Calculations on Ca3Ga3Sn2VO14 (P321, trigonal) with PET-OMAD-S+D3(BJ) (machine-learned potential) yield a lowest optical phonon frequency at Γ (imaginary shown as negative) of -144.2 1/cm.
Calculations on Co2PtPd (P4/mmm, tetragonal) with EAM (force field) yield a lowest optical phonon frequency at Γ (imaginary shown as negative) of 57.67 1/cm.